DFT results

According to r2SCAN meta-GGA, La2NiPdGe2 in P-6m2 has a maximum ρλ over the transport axes of 32.8 ×10⁻¹⁶ Ω m². According to r2SCAN meta-GGA, tetragonal Eu<sub>3</sub>Ta<sub>2</sub>N<sub>6</sub> in I4/mmm has a maximum ρλ over the transport axes of 169 ×10⁻¹⁶ Ω m² and a transport spin polarization of 100 %. According to r2SCAN meta-GGA, tetragonal Rh<sub>2</sub>PdSn in I4/mmm has a maximum ρλ over the transport axes of 9.78 ×10⁻¹⁶ Ω m² and a transport spin polarization of 25 %. According to r2SCAN meta-GGA, tetragonal Ca<sub>2</sub>Pd<sub>5</sub>Al<sub>2</sub>Sn in P4/mbm has a maximum ρλ over the transport axes of 20.9 ×10⁻¹⁶ Ω m². At the r2SCAN meta-GGA level, Mg2RhIn3 in Pmma shows a maximum ρλ over the transport axes of 26.5 ×10⁻¹⁶ Ω m². According to r2SCAN meta-GGA, orthorhombic SrCoNi in Imma has a maximum ρλ over the transport axes of 22.1 ×10⁻¹⁶ Ω m² and a transport spin polarization of 20 %. At the r2SCAN meta-GGA level, tetragonal FeRh<sub>5</sub>Ga<sub>4</sub> in P4/mmm shows a maximum ρλ over the transport axes of 69.9 ×10⁻¹⁶ Ω m². At the r2SCAN meta-GGA level, YSc2Mg9 in R-3m shows a maximum ρλ over the transport axes of 15.4 ×10⁻¹⁶ Ω m² and a transport spin polarization of -7 %. At the r2SCAN meta-GGA level, tetragonal MgPd<sub>2</sub>Pt<sub>5</sub> in I4/mmm shows a maximum ρλ over the transport axes of 14.2 ×10⁻¹⁶ Ω m². At the r2SCAN meta-GGA level, orthorhombic Ti<sub>2</sub>Pd<sub>3</sub> in Cmcm shows a maximum ρλ over the transport axes of 22.4 ×10⁻¹⁶ Ω m². According to r2SCAN meta-GGA, LaRh2Ga3 in Cmcm has a maximum ρλ over the transport axes of 18.0 ×10⁻¹⁶ Ω m². According to r2SCAN meta-GGA, orthorhombic Cr₁₄MoV in Cmmm has a maximum ρλ over the transport axes of 28.7 ×10⁻¹⁶ Ω m² and a transport spin polarization of -3 %. At the r2SCAN meta-GGA level, orthorhombic Tb<sub>2</sub>Ni<sub>2</sub>In in Cmmm shows a maximum ρλ over the transport axes of 30.3 ×10⁻¹⁶ Ω m². According to r2SCAN meta-GGA, Sr3Ac2N4 in C2/m has a maximum ρλ over the transport axes of 348 ×10⁻¹⁶ Ω m². At the r2SCAN+rVV10 level, monoclinic Ba<sub>2</sub>PdBi<sub>2</sub> in C2/m shows a maximum ρλ over the transport axes of 65.2 ×10⁻¹⁶ Ω m². At the r2SCAN meta-GGA level, HfTiAs2 in P63mc shows a maximum ρλ over the transport axes of 38.9 ×10⁻¹⁶ Ω m². At the r2SCAN meta-GGA level, Ti2TaNb in Cmcm shows a maximum ρλ over the transport axes of 7.57 ×10⁻¹⁶ Ω m² and a transport spin polarization of 15 %. According to r2SCAN meta-GGA, rhombohedral Ba<sub>6</sub>PtCu in R-3 has a maximum ρλ over the transport axes of 57.6 ×10⁻¹⁶ Ω m² and a transport spin polarization of 8 %. At the r2SCAN meta-GGA level, La2Ag5Ga3 in Ibam shows a maximum ρλ over the transport axes of 21.8 ×10⁻¹⁶ Ω m². At the r2SCAN meta-GGA level, tetragonal Co<sub>4</sub>Pt<sub>3</sub> in I4/mmm shows a maximum ρλ over the transport axes of 13.1 ×10⁻¹⁶ Ω m² and a transport spin polarization of 36 %. According to r2SCAN meta-GGA, CrCo4Ni in P4/mmm has a maximum ρλ over the transport axes of 9.81 ×10⁻¹⁶ Ω m² and a transport spin polarization of 4 %. At the r2SCAN meta-GGA level, orthorhombic Sc<sub>2</sub>IrGa<sub>6</sub> in Cmmm shows a maximum ρλ over the transport axes of 26.7 ×10⁻¹⁶ Ω m². At the r2SCAN meta-GGA level, Sc6In5Al in Cmmm shows a maximum ρλ over the transport axes of 18.6 ×10⁻¹⁶ Ω m². According to r2SCAN meta-GGA, hexagonal Mg<sub>2</sub>Ir<sub>12</sub>Si<sub>7</sub> in P-6 has a maximum ρλ over the transport axes of 159 ×10⁻¹⁶ Ω m². At the r2SCAN meta-GGA level, tetragonal BaMgInGe<sub>2</sub> in I-4m2 shows a maximum ρλ over the transport axes of 42.3 ×10⁻¹⁶ Ω m². According to r2SCAN+rVV10, K2AgSnBr6 in I4/m has a maximum ρλ over the transport axes of 69.5 ×10⁻¹⁶ Ω m². According to r2SCAN meta-GGA, orthorhombic LaY<sub>3</sub>Au<sub>2</sub> in Pmc2<sub>1</sub> has a maximum ρλ over the transport axes of 44.9 ×10⁻¹⁶ Ω m². At the r2SCAN meta-GGA level, monoclinic Pt<sub>3</sub>As<sub>2</sub> in C2/c shows a maximum ρλ over the transport axes of 22.1 ×10⁻¹⁶ Ω m². According to r2SCAN meta-GGA, Sr2Cu2SbP in P-6m2 has a maximum ρλ over the transport axes of 711 ×10⁻¹⁶ Ω m². According to r2SCAN meta-GGA, triclinic MnGeO in P1 has a maximum ρλ over the transport axes of 259 ×10⁻¹⁶ Ω m². At the r2SCAN+rVV10 level, BaSr3Pd in Cmc21 shows a maximum ρλ over the transport axes of 71.3 ×10⁻¹⁶ Ω m² and a transport spin polarization of -22 %. According to r2SCAN meta-GGA, orthorhombic WPd<sub>6</sub>Pt in Amm2 has a maximum ρλ over the transport axes of 23.3 ×10⁻¹⁶ Ω m².